Computed values

crystal; space group; system; functional; remark; result
W₂BC₂; Imm2; -; revTPSS; doubtful: it includes the strain energy of another functional's geometry; formation energy per atom 0.4 eV per atom
Mn₂PtNi₉; Cmmm; -; PBEsol; -; "mean density of states in a window of roughly ±0.4 eV centred on EF 1.343 states/eV per atom; spin polarization near the Fermi level -12.92 %; maximum atom-resolved spin moment 3.129 μB"
VRh₃; Pm-3m; -; vdW-DF-cx; -; mean density of states in a window of roughly ±0.4 eV centred on EF 0.753 states/eV per atom
ScZrN2; R-3m; (10-10) surface, 9.2 Å film; LDA; -; calculated band gap 0.0 eV
Sc₁₀SbAs₇Se₂; Pm; -; PBEsol; -; "mean density of states in a window of roughly ±0.4 eV centred on EF 0.275 states/eV per atom; energy of mixing ΔE_mix (reference states: Sc₅Sb₄Se and Sc₅As₄Se, both in space group I4/m) 12.55 meV per atom"
La₄Au₃Ag; Pm; Cd_Ag center, on 1 of 4 sublattice sites; r²SCAN+rVV10+SOC; doubtful: it includes the strain energy of another functional's geometry; ΔE_sub 0.1 eV
NpSbSe; P4/nmm; neutral Nᵢ center, 24-atom supercell, referenced to the pure elements; PBEsol; doubtful; defect formation enthalpy ΔHf 0.8 eV
NiAl₅(110) surface; P4/mmm; 7.9 Å slab; MACE-MPA-0 (machine-learned potential); -; surface energy 1.1 J/m^2
Fe₅O₈(110) surface; C2/m; 4.8 Å slab; HSE06; doubtful: it includes the strain energy of another functional's geometry; surface energy 0.6 J/m^2
HfTaS₂Se₂; Cm; -; r²SCAN+D3(BJ); -; "a 13.68 Å; lattice constant b 3.547 Å; cell parameter along the c axis 12.31 Å; crystallographic density Dx 7.268 g/cm3; ⟨dNN⟩ 2.529 Å; angle between the a and c axes of the conventional cell 117.1 degrees"
HfZrIr4Zn2; P4/mmm; neutral Zr vacancy, 32-atom cell; r²SCAN+SOC; -; mean density of states in a window of roughly ±0.4 eV centred on EF 0.314 states/eV per atom
ZnGeSbP; I2₁2₁2₁; -; PET-OMat-S (machine-learned potential); -; formation energy per atom -0.1 eV per atom
WReS₂Se₂; Cm; 2D form, 1-layer; r²SCAN+D3(BJ); -; formation energy per atom -0.4 eV per atom
TaB; P2₁/m; -; PBEsol; -; mean density of states in a window of roughly ±0.4 eV centred on EF 0.215 states/eV per atom
MgPdF₄; -; (010)-oriented film, thickness ≈ 13 Å, indexed as {110} in the underlying tetragonal cell; SG4; -; mean density of states in a window of roughly ±0.2 eV centred on EF 0.717 states/eV per atom
Ga₂AlAs₃(010) surface; Cc; 6.9 Å slab; PBEsol; -; E_vac − E_VBM 5.1 eV